DFT results

compound	case	functional	remark	result
the aqueous cleavage of the Si-Si bond of SiH2(OH)-Si(SiH3)3 (a cluster model of silicon) by OH⁻	3 further explicit waters, etchant at 1 mol/L, associative path	r²SCAN-D4/SMD//B3LYP-D4	this method missed its lab check; in ωB97M-V/SMD it lies below a neighboring minimum, so is no barrier from that side	Gibbs energy of the second transition state relative to the separated reactants (Si-Si breaks, 25 °C) -1.0 kJ/mol
first intermediate in the aqueous cleavage of the Si-Ge bond of Si(OSiH3)3-GeH3 (a cluster model of SiGe under its native oxide) by OH⁻	3 further explicit waters, etchant at 1 mol/L, associative path; at this point: adduct	B3LYP-D4/C-PCM	-	Si-Ge distance (bond to the leaving group) 2.401 Å
bare TiN(100)	bis(cyclopentadienyl)ruthenium adsorbed on a full inhibitor layer of ethanol (bound by EtOH → C2H5O* + ½ H2; 6.7 per nm²), less one molecule per cell,, 1.78 nm² cell	transition-state theory on rev-vdW-DF2//r²SCAN+rVV10	not checked against measurements; its electronic state is in doubt; with estimated vibrations	Arrhenius activation energy of molecular desorption (250 °C) 0.50 eV; log10 of the rate constant of molecular desorption in s⁻¹ (150 °C) 10.3; log10 of the rate constant of molecular desorption in s⁻¹ (250 °C) 11.5; log10 of the rate constant of molecular desorption in s⁻¹ (350 °C) 12.2
SiCl2OCH(CH2N(CH3)2)(CH3)(ads) on Ni2Si(100) with Ni surface termination (δ phase, axis convention b < a < c)	-	r²SCAN+rVV10//rev-vdW-DF2	the same calculation in rev-vdW-DF2 missed its lab check	formation energy (against CH4(g), NH3(g), H2O(g), SiH4(g), HCl(g) and H2(g)) -0.58 eV